Simulation summary

Crystal, Symmetry, Theory, Bulk modulus [GPa]
CaPbC₂O₆, "R3̄, no. 148", GGA-PBEsol, 75